At the PBEsol on HSE06 geometries level, a complex of interstitial oxygen and aluminum at the zinc position (O_{i}–Al_{Zn}) in monoclinic IGZO [P2/m, #10] (Ga and Zn ordered in rows, charge 0, spin 1/2, about C1 symmetry, nucleus: Ga with 4 O at 1.82 to 1.91 Å, 3.43 Å from the atom with the most spin) (remark: this charge is never the stable one; the isotropic part lacks core polarization) shows an isotropic ⁶⁹Ga hyperfine coupling a of -31.9 MHz and an axial ⁶⁹Ga hyperfine coupling b (A∥ = a + 2b) of 3.64 MHz.